Computed values

DFT-PBEsol run on hexagonal NaMg5 in P-62m, #189 (remark: doubtful) finished: mixing energy relative to Na and Mg in the P63/mmc structure = 60.87 meV per atom